Computed values

At the DFT-LDA level, HfGa2-type TiAl2 shows a density of states within about 0.4 eV of the Fermi energy of 0.461 states/eV per atom.